r²SCAN+rVV10 predicts that the 119Sn Mössbauer spectrum of Sn4As2P [I-42m] has an isomer shift against CaSnO3 or SnO2 (Sn) of 2.56 mm/s, a quadrupole splitting (Sn) of 0.36 mm/s, a field gradient Vzz (Sn) of -4.21 ×10²¹ V/m² and a field gradient's asymmetry (Sn) of 0.35. r²SCAN shifted to the HSE06 gap predicts that INaO6Pd [P-31c, No. 163] has an onset of direct absorption at 1 per μm of 3.46 eV, a calculated onset above band gap of 0.01 eV, an onset of direct absorption at 10 per μm of 3.66 eV, a direct absorption at 589 nm of 0.00 per μm and an efficiency of an ideal solar cell 0.5 μm thick by direct absorption of 1.4 %. r2SCAN meta-GGA gives Mg2Zn3Ga3 [Pmmm] an interband ε2 (3 eV) of 7.2 and an interband ε2 (5 eV) of 1.9. r²SCAN+U shifted to the HSE06 gap gives K2Fe(TeO4)2·2H2O [P-1, No. 2] a refractive index at 589 nm (at 20° from c) of 1.75, a refractive index at 589 nm (at 40° from b) of 1.80 and a refractive index at 589 nm (at 36° from a) of 1.90.